crystal	symmetry	system	functional	result
HfZr2TiSi8	No. 38	-	DFT-PBEsol	density of states within about 0.4 eV of the Fermi level 0.259 states/eV per atom
ordered Cd0.25Zn0.75Te	No. 38	uniaxial [001] strain of +2.4%	HSE06@PBE	calculated smallest direct gap 1.550 eV
HfCo2Si2	No. 139	-	TPSS	volume 13.0 Å³ per atom
CdSnO2	No. 99	-	rVV10	formation energy -1.12 eV per atom